Calculated properties

formula, system, functional, remark, result
"a-SiC:H (42 at.% H, Si40C44H60)", "reaction Si-H + H2S → Si-SH + H2 of one molecule with one Si-H bond, lowest found in a search over such bonds", r2SCAN+rVV10, this method missed its lab check on reaction energies; the glass is a bond-switching model, "ΔE_r (free gas + empty glass → reacted glass + free gaseous byproduct, < 0 if favorable) -0.75 eV"
otherwise adsorbate-free Ge(001)-(2×1), "reaction SnH2* → Sn* + H2(g) (elimination from an adsorbed fragment; the group's H leaves with one of its own H atoms) bridging the two atoms of one dimer (Ge and Ge), 2.56 nm² cell", rev-vdW-DF2//r2SCAN+rVV10, not checked against measurements; the surface rearranged as it relaxed, reaction energy with products at infinite separation -0.32 eV; pre-desorption reaction energy (to adsorbed products) -0.38 eV; E_des of the gaseous product 0.06 eV
decomposition of chemisorbed or physisorbed CHCHCHC to surface-bound CCHCHC and H on Al/Ru-terminated RuAl(110), -, rev-vdW-DF2, not checked against measurements, reaction energy with each species adsorbed separately -0.41 eV
otherwise clean GaAs(110), "reaction PHC(CH3)3* → PH* + H* + CH2C(CH3)2(g) (β-hydride elimination; the group's β H atom goes to a surface As atom that is three or more bonds from its site) at two bonded surface atoms (Ga-PHC(CH3)3 and As-H), 1.35 nm² cell", rev-vdW-DF2//r2SCAN+rVV10, not checked against measurements, reaction energy with products at infinite separation 1.93 eV; pre-desorption reaction energy (to adsorbed products) 1.63 eV; E_des of the gaseous product 0.30 eV
reaction HfCpCl3* → Hf(cyclo[CCHCHCHCH])Cl3* + H* on Si-terminated HfSi(210) (axes b < c < a), -, rev-vdW-DF2, "this method puts whole depositions too far uphill; an adsorbate's ring lies on the surface, and has nearly left its metal", reaction energy with each species adsorbed separately 0.04 eV
otherwise unpassivated AlSb(110) surface, "reaction H2(g) + Cl* → H* + HCl(g) (exchange with a surface group; the molecule's H atom bonds to the surface group's Cl atom, and the rest of the molecule stays on the surface) at a surface Al atom, a neighbouring Sb bears H, 1.61 nm² cell", rev-vdW-DF2//r2SCAN+rVV10, not checked against measurements, "net reaction energy including product desorption, from separated reactants to separated products 1.51 eV"
HCOOH* → CHOH* + O* on Ru(10-15) precovered with 1.2 dmpd nm⁻², "1.69 nm² cell, dmpd: 2,4-dimethylpentadienyl", rev-vdW-DF2, not checked against measurements, reaction energy with each species adsorbed separately -0.73 eV
amorphous-phase SrTiO3, "reaction Ti-O + HCl → Ti-Cl + H-O of one molecule with one Ti-O bond, at one 1.79 Å bond picked for a low transition state, with the attacked Ti bonded to 5 O, and the leaving O to 2 Ti and 1 Sr at angles of 106° and 157° to the bond", PBE0-D3(BJ) on r2SCAN+rVV10 geometries, the same calculation in r2SCAN+rVV10 missed its lab check on reaction energies; a learned potential made the glass; other bonds change too; the search is unsure in glasses with a metal; the molecule falls apart with no barrier; the attacked bond doesn't fully break, "energy of reaction from the separated gas molecule and glass, negative when energetically favored -1.00 eV"
the reaction SiH2Cl2* → SiH2Cl* + Cl* on Si-terminated CoSi2(111) precovered with 9.0 Cl per nm², 1.12 nm² cell, RPBE//rev-vdW-DF2, "not checked against measurements; the surface itself rearranges; the layer rearranges into a higher form than its reference, and a lower one may exist; may include a further rebuilding of the surface", reaction energy with each species adsorbed separately 3.13 eV
the reaction CHCCHCHCHC* → CCHCHCHC* + CH* on Pt(111), -, RPBE//rev-vdW-DF2, not checked against measurements, reaction energy with each species adsorbed separately -0.38 eV
surface reaction HCHO_ads → HCO_ads + H_ads on C54-type TiSi2(131) terminated by both Si and Ti atoms (axis convention a < b < c), -, RPBE//rev-vdW-DF2, not checked against measurements, reaction energy with each species adsorbed separately 0.30 eV
the reaction Al(CH3)2* + CuCl* → Al(CH3)2Cl* + Cu* on Al/Cu-terminated η2-CuAl(001) (axes b < c < a), -, RPBE//rev-vdW-DF2, this method puts whole depositions too far uphill, reaction energy with each species adsorbed separately -0.01 eV
decomposition of chemisorbed or physisorbed CH3CH(CH2)O to surface-bound CH3CHCH2 and O on Si/Ti-terminated Ti5Si3(0001), -, rev-vdW-DF2, not checked against measurements; the program warned about an electronic state; an adsorbed atom has sunk below the surface, reaction energy with each species adsorbed separately -2.53 eV
*AlH3Cl → *AlH3 + *Cl on Ni2Al3(10-11) (Al-terminated), -, optB88-vdW//rev-vdW-DF2, this method puts whole depositions too far uphill, reaction energy with each species adsorbed separately -0.21 eV
reaction Zr(CH3)CpCl2* → ZrCpCl2* + CH3* on Al-terminated D023-ZrAl3(110), -, optB88-vdW//rev-vdW-DF2, this method puts whole depositions too far uphill, reaction energy with each species adsorbed separately -0.49 eV
the reaction HCHO* → HCO* + H* on Al/Cu-terminated θ-CuAl2(101), -, rev-vdW-DF2, not checked against measurements; the surface itself rearranges, reaction energy with each species adsorbed separately 0.54 eV